Computed values

According to r²SCAN-D4//ωB97X-D3(BJ), dissociative electron ionisation of an isolated SiHF2 molecule into SiF2⁺, atomic hydrogen and 2 outgoing electrons (remark: not checked against measurements) has a thermochemical onset at 0 K of 12.44 eV.
According to ωB97M-V//ωB97X-D3(BJ), the gas-phase ion-pair formation e⁻ + MnCl(CO)5 → Mn(CO)5⁺ + Cl⁻ + e⁻ (remark: not checked against measurements) has a thermochemical onset at 0 K of 6.89 eV.
At the ωB97M-V//ωB97X-D3(BJ) level, the gas-phase dissociative ionization e⁻ + TaCl5(NMe3) → TaCl5 + NMe3⁺ + 2 e⁻ (remark: not checked against measurements) shows a thermochemical onset at 0 K of 8.84 eV.
At the CCSD(T)//ωB97X-D3(BJ) level, the reaction Hf(O)H(g) + e⁻ → HfH⁻(g) + O(g) (remark: not checked against measurements) shows a thermochemical onset at 0 K of 7.42 eV.
According to r²SCAN-D4//ωB97X-D3(BJ), the gas-phase dissociative ionization e⁻ + GeCl4(py) → GeCl4 + pyridine⁺ + 2 e⁻ (py: pyridine) (remark: not checked against measurements) has a thermochemical onset at 0 K of 8.99 eV.
At the PBE0-D3(BJ)//ωB97X-D3(BJ) level, the gas-phase DEA reaction e⁻ + InF → In + F⁻ (remark: not checked against measurements) shows a thermochemical onset at 0 K of 2.00 eV.
According to B2GP-PLYP-D3(BJ)//ωB97X-D3(BJ), the gas-phase dissociative ionization e⁻ + MoO2I2 → MoO2I⁺ + I + 2 e⁻ (remark: not checked against measurements) has a thermochemical onset at 0 K of 11.86 eV.
According to PBE0-D3(BJ)//ωB97X-D3(BJ), the gas-phase electron-impact dissociative ionization CH2FO + e⁻ → O⁺ + CH2F + 2e⁻ (parent molecule: fluoromethoxy radical) (remark: not checked against measurements) has a thermochemical onset at 0 K of 18.24 eV.
At the B2GP-PLYP-D3(BJ)//ωB97X-D3(BJ) level, the gas-phase dissociative ionization e⁻ + GaMe2(O2CH) → GaMe2⁺ + O2CH + 2 e⁻ (remark: not checked against measurements) shows a thermochemical onset at 0 K of 11.13 eV.
At the CCSD(T)//ωB97X-D3(BJ) level, the reaction RuO2Br(g) + e⁻ → RuO2⁺(g) + Br⁻(g) + e⁻ (remark: not checked against measurements; some of this molecule's thresholds have a large triples correction) shows a thermochemical onset at 0 K of 9.39 eV.
At the ωB97M-V//ωB97X-D3(BJ) level, the reaction WCl4(NH2)(g) + e⁻ → WCl3(NH2)⁺(g) + Cl⁻(g) + e⁻ (remark: not checked against measurements) shows a thermochemical onset at 0 K of 7.13 eV.
At the PBE0-D3(BJ)//ωB97X-D3(BJ) level, the gas-phase ion-pair formation e⁻ + SiMeI2 → SiMeI⁺ + I⁻ + e⁻ (remark: not checked against measurements) shows a thermochemical onset at 0 K of 7.31 eV.
At the ωB97M-V//ωB97X-D3(BJ) level, the reaction GaH2(PH3)(g) + e⁻ → GaH2⁺(g) + PH3(g) + 2e⁻ (remark: not checked against measurements) shows a thermochemical onset at 0 K of 7.35 eV.
At the PBE0-D3(BJ)//ωB97X-D3(BJ) level, the gas-phase electron-impact dissociative ionization HfFCl3 + e⁻ → Cl⁺ + HfFCl2 + 2e⁻ (remark: not checked against measurements) shows a thermochemical onset at 0 K of 18.17 eV.
According to ωB97M-V//ωB97X-D3(BJ), the gas-phase ion-pair formation e⁻ + Ru(CO)3(NCMe) → Ru(CO)3⁻ + MeCN⁺ + e⁻ (NCMe: acetonitrile) (remark: not checked against measurements) has a thermochemical onset at 0 K of 11.63 eV.
At the CCSD(T)//ωB97X-D3(BJ) level, the gas-phase dissociative electron attachment e⁻ + VF → V + F⁻ (remark: not checked against measurements; a ground state's spin is unsure) shows a thermochemical onset at 0 K of 2.22 eV.
According to PBE0-D3(BJ)//ωB97X-D3(BJ), the gas-phase dissociative electron attachment e⁻ + InBr3(PMe3) → InBr3⁻ + PMe3 (remark: not checked against measurements) has a thermochemical onset at 0 K of -0.91 eV.
According to PBE0-D3(BJ)//ωB97X-D3(BJ), the reaction GaH(PH3)(g) + e⁻ → Ga(PH3)⁻(g) + H(g) (remark: not checked against measurements) has a thermochemical onset at 0 K of 2.26 eV.
According to ωB97M-V//ωB97X-D3(BJ), the gas-phase dissociative electron attachment e⁻ + NiOF → NiF + O⁻ (remark: not checked against measurements; unsure, as CCSD(T) disagrees) has a thermochemical onset at 0 K of 2.20 eV.
According to PBE0-D3(BJ)//ωB97X-D3(BJ), the gas-phase dissociative ionization e⁻ + ZnMe(SiH3) → ZnMe⁺ + SiH3 + 2 e⁻ (remark: not checked against measurements) has a thermochemical onset at 0 K of 10.19 eV.
At the PBE0-D3(BJ)//ωB97X-D3(BJ) level, the gas-phase ion-pair formation e⁻ + AlMe2(NMe2) → AlMe2⁺ + NMe2⁻ + e⁻ (remark: not checked against measurements) shows a thermochemical onset at 0 K of 9.65 eV.
At the CCSD(T)//ωB97X-D3(BJ) level, the reaction Al(GeH3)Cl2(g) + e⁻ → AlCl2⁺(g) + GeH3(g) + 2e⁻ (remark: not checked against measurements) shows a thermochemical onset at 0 K of 10.81 eV.
At the r²SCAN-D4//ωB97X-D3(BJ) level, the gas-phase dissociative ionization e⁻ + MoCp(allyl)(CO)2 → Mo(allyl)(CO)2 + Cp⁺ + 2 e⁻ (remark: not checked against measurements; a ground state's spin is unsure) shows a thermochemical onset at 0 K of 12.79 eV.
According to CCSD(T)//ωB97X-D3(BJ), the gas-phase dissociative ionization e⁻ + InMe2(OH) → InMe(OH) + CH3⁺ + 2 e⁻ (remark: not checked against measurements) has a thermochemical onset at 0 K of 12.45 eV.